First-principles data

Compound	Symmetry	Theory	Result
tetragonal Sc<sub>8</sub>Sn<sub>3</sub>Bi	I4mm	MACE-MPA-0 (machine-learned potential)	Voigt–Reuss–Hill shear modulus 34.34 GPa; polycrystalline Young's modulus (Hill) 85.44 GPa; highest Γ-point phonon frequency of the simulation cell 206.1 cm^-1; mixing enthalpy with respect to P4/nmm Sc<sub>2</sub>Sn and P4/nmm Sc<sub>2</sub>Bi -1.618 meV per atom; Poisson's ratio from the Hill-averaged bulk and shear moduli 0.244; polycrystalline P-wave velocity 4.377 km s⁻¹
triclinic ordered CuInTe<sub>0.25</sub>Se<sub>0.75</sub>S	P1	r²SCAN	Voigt–Reuss–Hill shear modulus 23.58 GPa; polycrystalline Young's modulus (Hill) 62.74 GPa; highest Γ-point phonon frequency of the simulation cell 324.5 cm^-1; mixing enthalpy with respect to P1 CuInSeS and P1 CuInTeS 10.21 meV per atom; Poisson's ratio from the Hill-averaged bulk and shear moduli 0.331; polycrystalline P-wave velocity 4.182 km s⁻¹
ReO3-type WO<sub>3</sub>	-	vdW-DF-C09	Voigt–Reuss–Hill shear modulus 130.2 GPa; polycrystalline Young's modulus (Hill) 332.9 GPa; C<sub>11</sub> 664.4 GPa; C<sub>12</sub> 43.44 GPa; C<sub>44</sub> 66.12 GPa; Poisson's ratio from the Hill-averaged bulk and shear moduli 0.279
tetragonal HfZr<sub>6</sub>N<sub>7</sub>	I4/mmm	PET-OMAD-S (machine-learned potential)	Voigt–Reuss–Hill shear modulus 136.8 GPa; polycrystalline Young's modulus (Hill) 346.1 GPa; C<sub>11</sub> 418.7 GPa; C<sub>12</sub> 218.9 GPa; C<sub>13</sub> 98.63 GPa; C<sub>33</sub> 541.3 GPa
orthorhombic Cd<sub>2</sub>HgSe<sub>2</sub>Te	Imm2	GGA-PBEsol	Voigt–Reuss–Hill shear modulus 14.37 GPa; polycrystalline Young's modulus (Hill) 39.19 GPa; Poisson's ratio from the Hill-averaged bulk and shear moduli 0.364; polycrystalline P-wave velocity 3.211 km s⁻¹; transverse elastic wave velocity in the polycrystal 1.486 km s⁻¹; elastic-constant Debye temperature T<sub>D</sub> 160.0 K
triclinic ordered Sn<sub>0.25</sub>Ge<sub>0.5</sub>Si<sub>0.25</sub>Se<sub>1.75</sub>S<sub>0.25</sub>	P1	PET-OMat-S (machine-learned potential)	Voigt–Reuss–Hill shear modulus 9.50 GPa; polycrystalline Young's modulus (Hill) 23.38 GPa; highest Γ-point phonon frequency of the simulation cell 487.9 cm^-1; mixing enthalpy with respect to P2 SnGe<sub>2</sub>SiSe<sub>8</sub> and P2 SnGe<sub>2</sub>SiS<sub>8</sub> -2.169 meV per atom; Poisson's ratio from the Hill-averaged bulk and shear moduli 0.230; polycrystalline P-wave velocity 2.594 km s⁻¹
BaCa3Mg4Bi8	I4mm	SevenNet-0 (machine-learned potential)	Voigt–Reuss–Hill shear modulus 9.51 GPa; polycrystalline Young's modulus (Hill) 25.00 GPa; highest Γ-point phonon frequency of the simulation cell 205.9 cm^-1; mixing enthalpy with respect to P4/nmm BaMgBi<sub>2</sub> and P4/nmm CaMgBi<sub>2</sub> 4.758 meV per atom; Poisson's ratio from the Hill-averaged bulk and shear moduli 0.314; polycrystalline P-wave velocity 2.303 km s⁻¹
orthorhombic Y<sub>4</sub>Sb<sub>3</sub>Te	Cmmm	PET-OMat-S (machine-learned potential)	Voigt–Reuss–Hill shear modulus 33.20 GPa; polycrystalline Young's modulus (Hill) 84.03 GPa; highest Γ-point phonon frequency of the simulation cell 167.2 cm^-1; Poisson's ratio from the Hill-averaged bulk and shear moduli 0.266; polycrystalline P-wave velocity 4.194 km s⁻¹; transverse elastic wave velocity in the polycrystal 2.370 km s⁻¹
Rb2GeF6	P-3m1	r2SCAN+D3(BJ)	Voigt–Reuss–Hill shear modulus 17.94 GPa; polycrystalline Young's modulus (Hill) 45.82 GPa; C<sub>11</sub> 65.33 GPa; C<sub>12</sub> 25.35 GPa; C<sub>13</sub> 19.96 GPa; C<sub>33</sub> 50.39 GPa
BaNiO2	P3121, No. 152	HSE	Voigt–Reuss–Hill shear modulus 35.03 GPa; polycrystalline Young's modulus (Hill) 93.17 GPa; C<sub>11</sub> 132.4 GPa; C<sub>12</sub> 71.25 GPa; C<sub>13</sub> 69.83 GPa; C<sub>33</sub> 135.5 GPa
Au2Cu3Al2	C2/m	PET-OMAD-S (machine-learned potential)	Voigt–Reuss–Hill shear modulus 42.46 GPa; polycrystalline Young's modulus (Hill) 115.4 GPa; Poisson's ratio from the Hill-averaged bulk and shear moduli 0.359; polycrystalline P-wave velocity 4.207 km s⁻¹; transverse elastic wave velocity in the polycrystal 1.973 km s⁻¹; elastic-constant Debye temperature T<sub>D</sub> 275.1 K
hexagonal Zr<sub>6</sub>SnBi<sub>2</sub>	P-62m	MACE-MPA-0 (machine-learned potential)	Voigt–Reuss–Hill shear modulus 47.14 GPa; polycrystalline Young's modulus (Hill) 122.5 GPa; C<sub>11</sub> 160.4 GPa; C<sub>12</sub> 80.14 GPa; C<sub>13</sub> 75.83 GPa; C<sub>33</sub> 136.7 GPa
orthorhombic NaSr<sub>3</sub>Sb<sub>2</sub>H	Immm	GGA-PBEsol	Voigt–Reuss–Hill shear modulus 25.55 GPa; polycrystalline Young's modulus (Hill) 61.76 GPa; Poisson's ratio from the Hill-averaged bulk and shear moduli 0.208; polycrystalline P-wave velocity 3.976 km s⁻¹; transverse elastic wave velocity in the polycrystal 2.413 km s⁻¹
tetragonal Hf<sub>5</sub>In<sub>3</sub>	P4/mmm	MACE-MPA-0 (machine-learned potential)	Voigt–Reuss–Hill shear modulus 46.69 GPa; polycrystalline Young's modulus (Hill) 120.4 GPa; C<sub>11</sub> 179.3 GPa; C<sub>12</sub> 47.32 GPa; C<sub>13</sub> 77.39 GPa; C<sub>33</sub> 108.4 GPa
triclinic KGeTe<sub>3</sub>	P-1	GGA-PBEsol	Voigt–Reuss–Hill shear modulus 6.82 GPa; polycrystalline Young's modulus (Hill) 17.94 GPa; Poisson's ratio from the Hill-averaged bulk and shear moduli 0.316; polycrystalline P-wave velocity 2.309 km s⁻¹; transverse elastic wave velocity in the polycrystal 1.198 km s⁻¹
monoclinic Sr<sub>2</sub>Zr<sub>3</sub>O<sub>8</sub>	C2/m	GGA-PBEsol	Voigt–Reuss–Hill shear modulus 48.30 GPa; polycrystalline Young's modulus (Hill) 127.0 GPa; Poisson's ratio from the Hill-averaged bulk and shear moduli 0.315; polycrystalline P-wave velocity 6.057 km s⁻¹; transverse elastic wave velocity in the polycrystal 3.148 km s⁻¹; elastic-constant Debye temperature T<sub>D</sub> 424.2 K
orthorhombic TeSO<sub>4</sub>	Ima2	MACE-MPA-0 (machine-learned potential)	Voigt–Reuss–Hill shear modulus 17.75 GPa; polycrystalline Young's modulus (Hill) 45.28 GPa; highest Γ-point phonon frequency of the simulation cell 878.8 cm^-1; Poisson's ratio from the Hill-averaged bulk and shear moduli 0.275; polycrystalline P-wave velocity 3.845 km s⁻¹; transverse elastic wave velocity in the polycrystal 2.141 km s⁻¹
tetragonal Zr<sub>3</sub>Fe<sub>2</sub>Cu	P4/mmm	EAM (force field)	Voigt–Reuss–Hill shear modulus 50.61 GPa; polycrystalline Young's modulus (Hill) 134.6 GPa; C<sub>11</sub> 162.4 GPa; C<sub>12</sub> 116.2 GPa; C<sub>13</sub> 115.8 GPa; C<sub>33</sub> 168.3 GPa
Li2SrO2	P-3m1	MACE-MPA-0 (machine-learned potential)	Voigt–Reuss–Hill shear modulus 44.86 GPa; polycrystalline Young's modulus (Hill) 111.7 GPa; C<sub>11</sub> 118.1 GPa; C<sub>12</sub> 36.65 GPa; C<sub>13</sub> 47.93 GPa; C<sub>33</sub> 170.1 GPa
monoclinic ordered SrCuInSe<sub>2.5</sub>S<sub>0.5</sub>	Cm	PET-OMat-S (machine-learned potential)	Voigt–Reuss–Hill shear modulus 14.52 GPa; polycrystalline Young's modulus (Hill) 38.10 GPa; highest Γ-point phonon frequency of the simulation cell 229.5 cm^-1; mixing enthalpy with respect to Cmcm SrCuInS<sub>3</sub> and Cmcm SrCuInSe<sub>3</sub> 3.777 meV per atom; Poisson's ratio from the Hill-averaged bulk and shear moduli 0.312; polycrystalline P-wave velocity 3.091 km s⁻¹
triclinic Cs<sub>2</sub>CdGeSO<sub>3</sub>	P1	MACE-MPA-0 (machine-learned potential)	Voigt–Reuss–Hill shear modulus 13.14 GPa; polycrystalline Young's modulus (Hill) 34.88 GPa; highest Γ-point phonon frequency of the simulation cell 686.1 cm^-1; mixing enthalpy with respect to I-4 Cs<sub>2</sub>CdGeO<sub>4</sub> and I-4 Cs<sub>2</sub>CdGeS<sub>4</sub> 19.41 meV per atom; Poisson's ratio from the Hill-averaged bulk and shear moduli 0.328; polycrystalline P-wave velocity 3.310 km s⁻¹
trigonal Zr<sub>2</sub>S	P-3m1	PET-MAD-S 1.6 (machine-learned potential)	Voigt–Reuss–Hill shear modulus 58.04 GPa; polycrystalline Young's modulus (Hill) 151.9 GPa; C<sub>11</sub> 211.0 GPa; C<sub>12</sub> 82.77 GPa; C<sub>13</sub> 99.24 GPa; C<sub>33</sub> 204.1 GPa
hexagonal Ru<sub>5</sub>Co<sub>7</sub>	P-6m2	PET-OMat-S (machine-learned potential)	Voigt–Reuss–Hill shear modulus 119.6 GPa; polycrystalline Young's modulus (Hill) 303.0 GPa; C<sub>11</sub> 397.6 GPa; C<sub>12</sub> 146.6 GPa; C<sub>13</sub> 117.8 GPa; C<sub>33</sub> 392.2 GPa
Zr4Pd4In2BiSb	I-4	PET-OMAD-S (machine-learned potential)	Voigt–Reuss–Hill shear modulus 50.27 GPa; polycrystalline Young's modulus (Hill) 132.0 GPa; highest Γ-point phonon frequency of the simulation cell 207.2 cm^-1; mixing enthalpy with respect to I-42d Zr<sub>2</sub>Pd<sub>2</sub>InSb and I-42d Zr<sub>2</sub>Pd<sub>2</sub>InBi 0.872 meV per atom; Poisson's ratio from the Hill-averaged bulk and shear moduli 0.313; polycrystalline P-wave velocity 4.580 km s⁻¹
monoclinic Co<sub>2</sub>Pt<sub>2</sub>NiRh<sub>2</sub>	Pm	SevenNet-l3i5 (machine-learned potential)	Voigt–Reuss–Hill shear modulus 74.15 GPa; polycrystalline Young's modulus (Hill) 201.8 GPa; highest Γ-point phonon frequency of the simulation cell 298.5 cm^-1; mixing enthalpy with respect to R3m Co<sub>2</sub>Pt<sub>2</sub>Ni<sub>3</sub> and R3m Co<sub>2</sub>Pt<sub>2</sub>Rh<sub>3</sub> 1.88 meV per atom; Poisson's ratio from the Hill-averaged bulk and shear moduli 0.361; polycrystalline P-wave velocity 4.986 km s⁻¹
rhombohedral Ti<sub>2</sub>CoIr<sub>3</sub>	R-3m	MACE-MPA-0 (machine-learned potential)	Voigt–Reuss–Hill shear modulus 81.66 GPa; polycrystalline Young's modulus (Hill) 219.1 GPa; highest Γ-point phonon frequency of the simulation cell 347.6 cm^-1; Poisson's ratio from the Hill-averaged bulk and shear moduli 0.342; polycrystalline P-wave velocity 5.002 km s⁻¹; transverse elastic wave velocity in the polycrystal 2.454 km s⁻¹
tetragonal Mg<sub>2</sub>GePbP<sub>4</sub>	I-4	GGA-PBEsol	Voigt–Reuss–Hill shear modulus 25.82 GPa; polycrystalline Young's modulus (Hill) 67.84 GPa; C<sub>11</sub> 85.32 GPa; C<sub>12</sub> 48.26 GPa; C<sub>13</sub> 50.57 GPa; C<sub>33</sub> 77.43 GPa
La2Pt2SbP	P3m1	PET-OMat-S (machine-learned potential)	Voigt–Reuss–Hill shear modulus 30.46 GPa; polycrystalline Young's modulus (Hill) 82.40 GPa; C<sub>11</sub> 159.8 GPa; C<sub>12</sub> 96.09 GPa; C<sub>13</sub> 69.44 GPa; C<sub>33</sub> 95.98 GPa
trigonal Zr<sub>3</sub>Ti<sub>3</sub>FeSe<sub>2</sub>	P31m	PET-OMat-S (machine-learned potential)	Voigt–Reuss–Hill shear modulus 59.40 GPa; polycrystalline Young's modulus (Hill) 152.9 GPa; C<sub>11</sub> 196.3 GPa; C<sub>12</sub> 85.43 GPa; C<sub>13</sub> 80.63 GPa; C<sub>33</sub> 192.0 GPa
orthorhombic Co<sub>4</sub>Ni	Immm	SevenNet-0 (machine-learned potential)	Voigt–Reuss–Hill shear modulus 64.09 GPa; polycrystalline Young's modulus (Hill) 167.7 GPa; Poisson's ratio from the Hill-averaged bulk and shear moduli 0.308; polycrystalline P-wave velocity 5.070 km s⁻¹; transverse elastic wave velocity in the polycrystal 2.669 km s⁻¹; elastic-constant Debye temperature T<sub>D</sub> 401.1 K
tetragonal Ag<sub>5</sub>Al<sub>4</sub>	I4/mmm	PET-OMat-S (machine-learned potential)	Voigt–Reuss–Hill shear modulus 23.90 GPa; polycrystalline Young's modulus (Hill) 65.79 GPa; C<sub>11</sub> 115.8 GPa; C<sub>12</sub> 76.74 GPa; C<sub>13</sub> 75.33 GPa; C<sub>33</sub> 114.0 GPa
tetragonal ordered Hf<sub>0.5</sub>Ti<sub>0.5</sub>GeSe<sub>4</sub>	I-4	PET-MAD-S 1.6 (machine-learned potential)	Voigt–Reuss–Hill shear modulus 27.01 GPa; polycrystalline Young's modulus (Hill) 73.05 GPa; highest Γ-point phonon frequency of the simulation cell 254.6 cm^-1; mixing enthalpy with respect to I41/a HfGeSe<sub>4</sub> and I41/a TiGeSe<sub>4</sub> 3.228 meV per atom; Poisson's ratio from the Hill-averaged bulk and shear moduli 0.352; polycrystalline P-wave velocity 4.352 km s⁻¹